H₃GaO₃ (#14) (with the lattice vectors of H₃AlO₃) was studied in PW91, where its calculated bandgap energy equals 4.45 eV.

antiperovskite La3InN (Pm-3m) was studied in PBE (remark: without LO-TO splitting), where its highest Γ-point phonon frequency equals 291 1/cm.